Calculated properties

compound  space group  case  functional  remark  calculated band-gap energy [eV]  experiment
Na2CuAs  Cmcm  -1% uniaxial strain along [001]  hybrid DFT (HSE06)  -  1.31  -
Br4CrRb2  #139  -  hybrid DFT (HSE06)  doubtful  0.67  -
diphosphorus pentoxide  #43  -  evGW0@r²SCAN  -  9.61  P2O5 (amorphous): optical gap 8.6 eV (UV absorption edge)
Cu2GeHgS2Te2  #5  biaxial ε∥ = +2%, (010) plane  hybrid DFT (HSE06)  -  0.70  -
Cd2Hg2SSe2Te  #1  -  DFT (r2SCAN)  -  0.26  -
Al2BP3  #156  +2% strain applied along the [0001] axis  evGW0@r²SCAN  -  1.86  -
Al2AsSb  P-4m2  -  rSCAN  -  1.03  -
LuAlWO6  P312  -  hybrid DFT (HSE06)  -  4.49  -